Within r2SCAN+D3(BJ)-ATM, rock-salt SrO in Fm-3m ((001) in-plane biaxial strain of +1.6%, no out-of-plane cell relaxation) is found to have an elastic strain energy of 6.113 meV per atom and an average in-plane normal stress (+ tensile, − compressive) of 3.430 GPa. Within LAK, Th2N2Se in P-3m1 (+2% uniaxial strain along [1-100]) is found to have an elastic strain energy of 3.460 meV per atom and a σ (uniaxial, tension positive) of 2.754 GPa. Within r2SCAN+SOC, ReB2-type RuB2 (ε_[0001] = +2%, uniaxial) (remark: doubtful) is found to have an elastic strain energy of 8.217 meV per atom. Within LDA, Ag2Ga2SeSTe2 in C2 (-0.5% biaxial strain parallel to (001)) is found to have an elastic strain energy of 0.289 meV per atom and an average in-plane normal stress (+ tensile, − compressive) of -0.383 GPa. zinc-blende ZnS (+1% biaxial strain parallel to (111)) was studied in GGA-PBEsol, where its elastic strain energy equals 1.334 meV per atom and its average in-plane normal stress (+ tensile, − compressive) equals 1.553 GPa. SnO2 in Pbca (+1.5% biaxial strain parallel to (001)) was studied in CAM-B3LYP, where its elastic strain energy equals 5.220 meV per atom and its average in-plane normal stress (+ tensile, − compressive) equals 4.846 GPa. KNa2POS3 in Cm (+4.5% biaxial strain parallel to (001)) was studied in r²SCAN, where its elastic strain energy equals 5.116 meV per atom and its average in-plane normal stress (+ tensile, − compressive) equals 0.705 GPa. Hg5Se4Te in R3m (ε_[0001] = +1.2%, uniaxial) was studied in LDA, where its elastic strain energy equals 0.668 meV per atom and its σ (uniaxial, tension positive) equals 0.608 GPa. Within PET-OMat-S (machine-learned potential), Zn2STe in P3m1 (ε_[0001] = -1.5%, uniaxial) is found to have an elastic strain energy of 1.636 meV per atom and a σ (uniaxial, tension positive) of -1.389 GPa. Within GGA-PBEsol, Sr2CaSnTe2Se2 in P2/m (strained +3.6% in shear between [001] and [010]) is found to have an elastic strain energy of 3.241 meV per atom and a shear stress component of 0.929 GPa. Within GGA-PBEsol, Pb2CdS2Se in Cm (+3% biaxial strain parallel to (001)) is found to have an elastic strain energy of 10.15 meV per atom and an average in-plane normal stress (+ tensile, − compressive) of 2.017 GPa. MgBeCd4Se2Te4 in C2 (+2% axial strain along [010] at fixed cross-section) was studied in r²SCAN, where its elastic strain energy equals 2.161 meV per atom and its σ (uniaxial, tension positive) equals 1.132 GPa. Ga2AlN2P in Imm2 (+1.5% biaxial strain parallel to (100)) was studied in WC, where its elastic strain energy equals 5.824 meV per atom and its average in-plane normal stress (+ tensile, − compressive) equals 4.547 GPa. MgZn2O3 in I-4m2 (-2% biaxial strain parallel to (001)) was studied in GGA-PBEsol, where its elastic strain energy equals 3.426 meV per atom and its average in-plane normal stress (+ tensile, − compressive) equals -2.126 GPa. Within GGA-PBEsol, Ba2Cu3AgO4 in C2/m (ε_[010] = -2%, uniaxial) is found to have an elastic strain energy of 1.779 meV per atom and a σ (uniaxial, tension positive) of -1.764 GPa. Cs2SrF4 in I4/mmm (+1% biaxial strain in the (001) plane, other dimensions held) was studied in BLYP, where its elastic strain energy equals 0.983 meV per atom and its average in-plane normal stress (+ tensile, − compressive) equals 0.617 GPa. Within r²SCAN, Ba4RhAsBrCl in P2/m (ε_[010] = -1%, uniaxial) is found to have an elastic strain energy of 0.457 meV per atom and a σ (uniaxial, tension positive) of -0.407 GPa. BiGaO3 in Cm ((001) in-plane biaxial strain of +2%, no out-of-plane cell relaxation) was studied in MACE-MPA-0 (machine-learned potential), where its elastic strain energy equals 7.425 meV per atom and its average in-plane normal stress (+ tensile, − compressive) equals 4.048 GPa. Al5As2Sb3 in I-4m2 (+2% biaxial strain in the (001) plane, other dimensions held) was studied in MS0, where its elastic strain energy equals 9.194 meV per atom and its average in-plane normal stress (+ tensile, − compressive) equals 2.642 GPa. Within rVV10, Sb4Se4BrCl3 in P3m1 (-3.6% uniaxial strain along [1-100]) is found to have an elastic strain energy of 5.588 meV per atom and a σ (uniaxial, tension positive) of -1.681 GPa. rock-salt CdS in Fm-3m (+4.5% uniaxial strain along [001], other dimensions held) was studied in GGA-PBEsol, where its elastic strain energy equals 14.80 meV per atom and its σ (uniaxial, tension positive) equals 4.858 GPa. Within MACE-MPA-0 (machine-learned potential), K3TaSeTe3 in R3m (ε_[1-100] = +1.6%, uniaxial) is found to have an elastic strain energy of 0.340 meV per atom and a σ (uniaxial, tension positive) of 0.184 GPa. Hf2TiN2 in R-3m (+3.38% shear strain between [0001] and [1-100]) was studied in r²SCAN, where its elastic strain energy equals 5.927 meV per atom and its shear stress component equals 4.097 GPa. K2Li2SnTe4 in Fmm2 (+3.6% biaxial strain in the (001) plane) was studied in r²SCAN, where its elastic strain energy equals 10.30 meV per atom and its average in-plane normal stress (+ tensile, − compressive) equals 1.325 GPa.